First-principles data

DFT-r2SCAN predicts that a silicon dangling bond with two O back-bonds and one Si back-bond near the SiO2/Si(001) interface (model no. 2) (0.9 Å into the amorphous SiO2 from interface 1, total charge +1, reaction: Si-H → bare Si + H in a nearby bond) (remark: one path at one site in one model; the same calculation in HSE06 missed its lab check) has an energy of the transition state relative to the neutral passivated site alone and a hole at the valence edge of Si of 2.89 eV and an energy of the final state relative to the neutral passivated site alone and a hole at the valence edge of Si of 2.35 eV.